DFT results

1. Ru2Co3Ni (space group Pm), at p = 1.5 GPa: PET-OMat-S (machine-learned potential) volume 11.8 Å³ per atom
2. S (space group Pnnm), +1.6% biaxial strain in the (010) plane: HSE06+D3(BJ) calculated electronic band gap 3.23 eV [experiment: unstrained S (native sulfur, Fddd): band gap = 2.6 eV (approximate)]
3. ordered CdSe0.25S0.25Te0.5 (space group I-4): GGA-PBEsol electron band mass 0.06 m_0
4. TiNbF6 (space group Fm-3m): MS0 (remark: doubtful) volume 16.4 Å³ per atom